formula, symmetry, method, incompressibility [GPa]
GaGe, F-43m, MACE-MPA-0 (machine-learned potential), 42
Na2MgHg, P6_3/mmc, RPBE, 16